Calculated properties

r²SCAN gives ordered Ba₀.₅Sr₀.₅AgTeF (space group #99) a m_e* of 0.27 m0.
r²SCAN predicts that AuAg₂In₄ (space group #12) has a B_0 of 66 GPa.